{"formula": "short-circuited Ir/o-Hf0.5Zr0.5O2/Ir heterostructure (polar Pca2_1 phase, all layers (111)-oriented)", "case": "6 cation planes thick, ordered alloy, fcc Ir strained to fit the film, abrupt single-domain model, polarization counted from cubic fluorite, with 1 O removed for each outermost cation at its top interface, at the top electrode", "xc": "r²SCAN+rVV10", "remark": "this method missed its lab check; includes any change in the interface's bonding", "change in electron Schottky barrier height on polarization reversal (P away from minus toward the electrode) [eV]": 0.29, "effective interfacial screening length [Å]": 0.042}
{"formula": "ferroelectric Pca2_1 HfO2(001) film sandwiched between W(110) electrodes under short-circuit conditions", "case": "10 cation layers thick, bcc W strained to match the film, single domain with abrupt interfaces, polarization relative to cubic fluorite", "xc": "r²SCAN+rVV10", "remark": "this method missed its lab check; includes any change in the interface's bonding", "change in electron Schottky barrier height on polarization reversal (P away from minus toward the electrode) [eV]": -0.48, "effective interfacial screening length [Å]": -0.037}
{"formula": "short-circuited metal-ferroelectric-metal stack of orthorhombic Pca2_1 HfO2(001) with VO2-terminated SrVO3(001) on both sides", "case": "t = 8 cation planes, cubic perovskite SrVO3 electrode adopting the film lattice, abrupt interfaces, monodomain, P counted from cubic fluorite", "xc": "PBEsol on r²SCAN+rVV10 geometries", "remark": "the same calculation in r2SCAN+rVV10 missed its lab check; the electrode is strained by up to 7.2%; an electrode reconstructed; sensitive to spin; includes any change in the interface's bonding", "change in electron Schottky barrier height on polarization reversal (P away from minus toward the electrode) [eV]": -0.82}
{"formula": "ferroelectric Pca2_1 Hf0.5Zr0.5O2(001) film sandwiched between W(110) electrodes under short-circuit conditions", "case": "8 cation planes thick, ordered alloy, bcc W strained to fit the film, single domain, polarization counted from cubic fluorite, with Si in place of all the outermost cations at its top interface, at the bottom electrode", "xc": "PBEsol with a finer k-mesh on r²SCAN+rVV10 geometries", "remark": "the same calculation in r2SCAN+rVV10 missed its lab check; an interface reacted; includes any change in the interface's bonding", "change in electron Schottky barrier height on polarization reversal (P away from minus toward the electrode) [eV]": -0.51}